At the B2GP-PLYP-D3(BJ)//ωB97X-D3(BJ) level, the process e⁻ + Ir(C2H4)(CO) → Ir(C2H4)⁻ + CO (DEA, gas phase) (remark: not checked against measurements; a ground state's spin is unsure) shows an Eth (thermochemical, 0 K) of 2.02 eV.

At the ωB97M-V//ωB97X-D3(BJ) level, the electron-induced dipolar dissociation of gaseous TaO(OH) into TaO⁺ and OH⁻ (remark: not checked against measurements; spin-contaminated) shows an Eth (thermochemical, 0 K) of 11.36 eV.

At the PBE0-D3(BJ)//ωB97X-D3(BJ) level, the gas-phase dissociative ionization e⁻ + BH3(thf) → BH3⁺ + THF + 2 e⁻ (thf: tetrahydrofuran) (remark: not checked against measurements) shows an Eth (thermochemical, 0 K) of 12.65 eV.

According to B2GP-PLYP-D3(BJ)//ωB97X-D3(BJ), Cl-atom loss on electron ionization of gaseous GeCl2(OH2) (products: GeCl(OH2)⁺ + Cl + 2 e⁻) (remark: not checked against measurements) has an Eth (thermochemical, 0 K) of 10.53 eV.

At the CCSD(T)//ωB97X-D3(BJ) level, the gas-phase dissociative electron attachment e⁻ + SiF3O → SiOF2⁻ + F (remark: not checked against measurements) shows an Eth (thermochemical, 0 K) of 2.69 eV.

According to ωB97M-V//ωB97X-D3(BJ), the gas-phase ion-pair formation e⁻ + Nb(SiH3)F4 → Nb(SiH3)F3⁺ + F⁻ + e⁻ (remark: not checked against measurements; a ground state's spin is unsure) has an Eth (thermochemical, 0 K) of 9.73 eV.

At the B2GP-PLYP-D3(BJ)//ωB97X-D3(BJ) level, H⁻ formation via the gas-phase ion-pair process RuH + e → H⁻ + Ru⁺ + e (remark: not checked against measurements; includes a large, rough spin-orbit shift; an atom's spin-orbit lowering may be too small) shows an Eth (thermochemical, 0 K) of 9.17 eV.

At the B2GP-PLYP-D3(BJ)//ωB97X-D3(BJ) level, the gas-phase ion-pair formation e⁻ + BMe(OMe) → BMe⁺ + OCH3⁻ + e⁻ (remark: not checked against measurements) shows an Eth (thermochemical, 0 K) of 11.89 eV.

According to B2GP-PLYP-D3(BJ)//ωB97X-D3(BJ), the gas-phase ion-pair formation e⁻ + BF3(SMe2) → BF3⁻ + Me2S⁺ + e⁻ (remark: not checked against measurements) has an Eth (thermochemical, 0 K) of 9.50 eV.

At the PBE0-D3(BJ)//ωB97X-D3(BJ) level, Cl-atom loss on electron ionization of gaseous SbCl2I (products: SbClI⁺ + Cl + 2 e⁻) (remark: not checked against measurements) shows an Eth (thermochemical, 0 K) of 11.31 eV.

According to r2SCAN-D4//ωB97X-D3(BJ), the gas-phase dissociative electron attachment e⁻ + PMe2(NEt2) → PMe(NEt2)⁻ + CH3 (remark: not checked against measurements) has an Eth (thermochemical, 0 K) of 2.20 eV.

At the r2SCAN-D4//ωB97X-D3(BJ) level, the reaction C2Cl4(g) + e⁻ → CCl2CCl⁻(g) + Cl(g) (parent molecule: tetrachloroethylene) (remark: not checked against measurements) shows an Eth (thermochemical, 0 K) of 1.24 eV.

At the ωB97M-V//ωB97X-D3(BJ) level, the gas-phase dissociative ionization e⁻ + isoprene → CH3CCH2 + C2H3⁺ + 2 e⁻ (parent molecule: 2-methyl-1,3-butadiene) shows an Eth (thermochemical, 0 K) of 13.23 eV.

At the ωB97M-V//ωB97X-D3(BJ) level, the gas-phase dissociative electron attachment e⁻ + GaH2(NMe2) → GaH2 + NMe2⁻ (remark: not checked against measurements) shows an Eth (thermochemical, 0 K) of 2.93 eV.

At the ωB97M-V//ωB97X-D3(BJ) level, the gas-phase dissociative ionization e⁻ + MnMe2 → MnMe + CH3⁺ + 2 e⁻ (remark: not checked against measurements; a ground state's spin is unsure) shows an Eth (thermochemical, 0 K) of 12.57 eV.

At the B2GP-PLYP-D3(BJ)//ωB97X-D3(BJ) level, dissociative electron attachment to gas-phase RuH2(PF3)2 forming PF3⁻ and RuH2(PF3) (remark: not checked against measurements) shows an Eth (thermochemical, 0 K) of 2.11 eV.

According to PBE0-D3(BJ)//ωB97X-D3(BJ), the gas-phase dissociative electron attachment e⁻ + SeH(OiPr) → SeH⁻ + OiPr (remark: not checked against measurements) has an Eth (thermochemical, 0 K) of 0.02 eV.

According to B2GP-PLYP-D3(BJ)//ωB97X-D3(BJ), the gas-phase dissociative ionization e⁻ + CH2NMe2 → MeN=CH2⁺ + CH3 + 2 e⁻ (parent molecule: dimethylaminomethyl radical) (remark: not checked against measurements) has an Eth (thermochemical, 0 K) of 9.80 eV.

According to PBE0-D3(BJ)//ωB97X-D3(BJ), F-atom loss on electron ionization of gaseous SnF3 (products: SnF2⁺ + F + 2 e⁻) (remark: not checked against measurements) has an Eth (thermochemical, 0 K) of 13.51 eV.

According to B2GP-PLYP-D3(BJ)//ωB97X-D3(BJ), the gas-phase ion-pair formation e⁻ + Si(OH)2(OEt)2 → Si(OH)(OEt)2⁺ + OH⁻ + e⁻ (remark: not checked against measurements) has an Eth (thermochemical, 0 K) of 10.07 eV.

According to ωB97M-V//ωB97X-D3(BJ), the gas-phase dissociative ionization e⁻ + Zr(CH2tBu)Cl3 → Zr(CH2tBu)Cl2 + Cl⁺ + 2 e⁻ (remark: not checked against measurements) has an Eth (thermochemical, 0 K) of 18.09 eV.

According to B2GP-PLYP-D3(BJ)//ωB97X-D3(BJ), the dissociation of an isolated CCl2Br2 molecule into CCl2Br and Br⁻ upon capture of a free electron (remark: not checked against measurements) has an Eth (thermochemical, 0 K) of -1.03 eV.

According to B2GP-PLYP-D3(BJ)//ωB97X-D3(BJ), the gas-phase ion-pair formation e⁻ + TiF2(NMe2)2 → TiF2(NMe2)⁺ + NMe2⁻ + e⁻ (remark: not checked against measurements) has an Eth (thermochemical, 0 K) of 10.19 eV.

At the PBE0-D3(BJ)//ωB97X-D3(BJ) level, the process e⁻ + Si(NH2)2 → Si(NH2)⁻ + NH2 (DEA, gas phase) (remark: not checked against measurements; a ground state's spin is unsure) shows an Eth (thermochemical, 0 K) of 4.03 eV.

According to PBE0-D3(BJ)//ωB97X-D3(BJ), gas-phase dissociative electron capture by Ga(allyl) producing allyl⁻ and a free Ga atom (remark: not checked against measurements) has an Eth (thermochemical, 0 K) of 1.83 eV.

According to r2SCAN-D4//ωB97X-D3(BJ), the gas-phase dissociative ionization e⁻ + B(O)Me → BO + CH3⁺ + 2 e⁻ (remark: not checked against measurements) has an Eth (thermochemical, 0 K) of 14.75 eV.

At the CCSD(T)//ωB97X-D3(BJ) level, O-atom loss on electron ionization of gaseous W(O)H (products: WH⁺ + O + 2 e⁻) (remark: not checked against measurements; a large triples correction) shows an Eth (thermochemical, 0 K) of 15.16 eV.

According to PBE0-D3(BJ)//ωB97X-D3(BJ), the process e⁻ + CuCl(NH3) → CuCl⁻ + NH3 (DEA, gas phase) (remark: not checked against measurements) has an Eth (thermochemical, 0 K) of 0.39 eV.

At the PBE0-D3(BJ)//ωB97X-D3(BJ) level, the gas-phase ion-pair formation e⁻ + GeMeCl3 → GeCl3⁻ + CH3⁺ + e⁻ (remark: not checked against measurements) shows an Eth (thermochemical, 0 K) of 9.50 eV.

According to PBE0-D3(BJ)//ωB97X-D3(BJ), the gas-phase dissociative electron attachment e⁻ + Mo(NtBu)2Br → Mo(NtBu)Br + NtBu⁻ (remark: not checked against measurements) has an Eth (thermochemical, 0 K) of 4.09 eV.

According to B2GP-PLYP-D3(BJ)//ωB97X-D3(BJ), the gas-phase ion-pair formation e⁻ + WCl5(NEtMe) → WCl4(NEtMe)⁺ + Cl⁻ + e⁻ (remark: not checked against measurements) has an Eth (thermochemical, 0 K) of 6.44 eV.

According to PBE0-D3(BJ)//ωB97X-D3(BJ), the gas-phase dissociative electron attachment e⁻ + PH2(SMe) → PH2 + SMe⁻ (remark: not checked against measurements) has an Eth (thermochemical, 0 K) of 1.00 eV.